- clean cobalt (0001) surface, full inhibitor layer of acetic acid (bound by AcOH → C2H3O2* + ½ H2), 1.47 nm² cell, 6.8 molecules per nm²: r²SCAN+rVV10 mean surface-adsorbate O-Co bond length 2.07 Å, mean fragment charge (Bader) for the largest adsorbed piece of a molecule -0.67 e, difference in cell dipole moment, inhibited minus uninhibited surface (positive if its positive end points outward) 1.81 e Å